Simulation summary

crystal & symmetry & case & functional & result \\
\hline
CaMgCu & P4/nmm & Au substituting for Cu, 25% Au & PBEsol & electronic DOS in a window of about ±0.4 eV centered on the Fermi energy 0.560 states/eV per atom \\
monoclinic Li$_2$CaI$_4$(110) surface & C2/m & 4.3 Å film & HSE06 & conduction band minimum below the vacuum level 2.34 eV \\
hexagonal Ru$_7$B$_3$ & P6$_3$mc & P-on-B substitution (P$_\text{B}$), 1 in 12 & PBEsol & electronic DOS in a window of about ±0.4 eV centered on the Fermi energy 0.879 states/eV per atom \\
tetragonal Ti$_5$Ru$_4$Zn & P4/mmm & - & LDA & electronic DOS in a window of about ±0.2 eV centered on the Fermi energy 0.288 states/eV per atom \\
Ba2AuN & R-3m & - & r2SCAN & computed energy gap 0.77 eV \\
tetragonal NbW$_6$Mo & P4/mmm & - & optB88-vdW & electronic DOS in a window of about ±0.4 eV centered on the Fermi energy 0.450 states/eV per atom \\
rhombohedral NaMoCl$_6$ & R$\bar{3}$ & - & r2SCAN & unit-cell parameter a 6.315 Å; c-axis length 17.46 Å \\
tetragonal Ir$_2$ZnGa & P4/mmm & neutral vacant Ga site (Va$_\text{Ga}$), 32-atom cell & r2SCAN & average outward displacement of the defect's nearest neighbors 0.003 Å; largest host-atom relaxation distance 0.078 Å \\